Task: estimate the TASK on r2SCAN+rVV10 geometries result for a shorted metal-ferroelectric-metal structure of Pca2_1 ZrO2(001) with W(110) as top and bottom electrodes (8 cation planes thick, bcc W strained to fit the film, abrupt single-domain model, polarization counted from cubic fluorite, with 1/2 F added for each outermost cation at its top interface, polarized toward the top interface) (remark: not checked against measurements).
Answer: out-of-plane electric field in the film (negative if it opposes the polarization) 1.0 MV/cm

Task: estimate the RPBE on r2SCAN+rVV10 geometries result for an orthorhombic (Pca2_1) HfO2(001) ferroelectric capacitor with N-terminated HfN(111) electrodes at zero bias (8 cation monolayers, rocksalt HfN epitaxially strained to the ferroelectric, atomically sharp interfaces, monodomain, P referenced to the Fm-3m fluorite phase) (remark: not checked against measurements; the electrode is strained by up to 5.8%; an electrode reconstructed).
Answer: out-of-plane electric field in the film (negative if it opposes the polarization) 1.7 MV/cm

Q: What does r2SCAN+rVV10 give for a shorted capacitor of polar (Pca21) Hf0.5Zr0.5O2 (001) between Mo(110) electrodes (8 cation planes thick, ordered alloy, bcc Mo strained to fit the film, abrupt single-domain model, polarization counted from cubic fluorite, with Hf in place of all the outermost cations at its top interface, polarized toward the top interface) (remark: not checked against measurements)?
A: The out-of-plane electric field in the film (negative if it opposes the polarization) is -0.3 MV/cm.

Task: estimate the LDA on r2SCAN+rVV10 geometries result for (0001)-oriented wurtzite Al0.67Sc0.33N between shorted (111)-oriented platinum electrodes (N = 8 cation planes, ordered alloy, minority cation in zigzag chains, fcc Pt strained to the film, abrupt monodomain model, Al monolayer substituted for the interfacial electrode plane at the top, polarization directed at the top interface) (remark: not checked against measurements; an electrode reconstructed).
Answer: out-of-plane electric field in the film (negative if it opposes the polarization) -2.3 MV/cm

Q: What does LDA on r2SCAN+rVV10 geometries give for (0001)-oriented wurtzite Al0.86Sc0.14N between shorted (111)-oriented iridium electrodes (monodomain ferroelectric 8 cation layers thick, fcc Ir strained to be commensurate with it, less abundant cation ordered into zigzag chains, sharp interfaces) (remark: not checked against measurements)?
A: The out-of-plane electric field in the film (negative if it opposes the polarization) is 1.6 MV/cm.

Task: estimate the PBEsol on r2SCAN+rVV10 geometries result for FE Hf0.5Zr0.5O2(111) (Pca2_1) between (111)-oriented rhodium plates with no voltage across them (6 cation planes thick, ordered alloy, fcc Rh strained to fit the film, abrupt single-domain model, polarization counted from cubic fluorite, with 1/2 N added for each outermost cation at its top interface, polarized toward the top interface) (remark: not checked against measurements).
Answer: out-of-plane electric field in the film (negative if it opposes the polarization) 1.4 MV/cm

Q: What does RPBE on r2SCAN+rVV10 geometries give for an orthorhombic (Pca2_1) HfO2(001) ferroelectric capacitor with Ta-terminated TaC(111) electrodes at zero bias (8 cation monolayers, rocksalt TaC epitaxially strained to the ferroelectric, atomically sharp interfaces, monodomain, P referenced to the Fm-3m fluorite phase) (remark: not checked against measurements)?
A: The out-of-plane electric field in the film (negative if it opposes the polarization) is 4.6 MV/cm.

Task: estimate the PBEsol on r2SCAN+rVV10 geometries result for the short-circuited Pt/PbTiO3/Pt heterostructure (tetragonal P4mm film, all layers (001)-oriented) (film of 17 cation planes ending in PbO, fcc Pt taking the film's in-plane lattice, abrupt single-domain model, one complete Ba layer replacing the outermost cations at the top interface, top interface at the tail of P) (remark: not checked against measurements).
Answer: out-of-plane electric field in the film (negative if it opposes the polarization) -1.5 MV/cm

Task: estimate the PBEsol on r2SCAN+rVV10 geometries result for a shorted capacitor of polar (Pca21) Hf0.5Zr0.5O2 (111) between Ru(0001) electrodes (6 cation planes thick, ordered alloy, hcp Ru strained to fit the film, abrupt single-domain model, polarization counted from cubic fluorite, with Zn in place of all the outermost cations and 1 O removed for each outermost cation at its top interface, polarized toward the top interface) (remark: not checked against measurements).
Answer: out-of-plane electric field in the film (negative if it opposes the polarization) 4.9 MV/cm

Task: estimate the PBEsol on r2SCAN+rVV10 geometries result for a shorted capacitor of polar (Pca21) ZrO2 (001) between B-ended TiB2(0001) electrodes (8 cation planes thick, AlB2-type TiB2 strained to fit the film, abrupt single-domain model, polarization counted from cubic fluorite) (remark: not checked against measurements).
Answer: out-of-plane electric field in the film (negative if it opposes the polarization) 3.6 MV/cm

Q: What does TASK on r2SCAN+rVV10 geometries give for FE Hf0.5Zr0.5O2(111) (Pca2_1) between (111)-oriented platinum plates with no voltage across them (6 cation planes thick, ordered alloy, fcc Pt strained to fit the film, abrupt single-domain model, polarization counted from cubic fluorite, with W in place of all the outermost cations and 1 O added for each outermost cation at its top interface, polarized away from the top interface) (remark: not checked against measurements; an electrode reconstructed; sensitive to spin; the film became distorted at an interface)?
A: The out-of-plane electric field in the film (negative if it opposes the polarization) is 1.1 MV/cm.

Q: What does LDA on r2SCAN+rVV10 geometries give for the short-circuited Cr/BaTiO3/Cr heterostructure (tetragonal P4mm film, all layers (001)-oriented) (16 cation planes thick, ending in TiO2 below and BaO above, bcc Cr strained to fit the film, abrupt single-domain model, polarized away from the top interface, reached by spontaneous reversal from the opposite polarity) (remark: not checked against measurements; carriers spilled into the film in r2SCAN+rVV10, so barriers and fields reflect a pinned band edge, not the interface)?
A: The out-of-plane electric field in the film (negative if it opposes the polarization) is 1.7 MV/cm.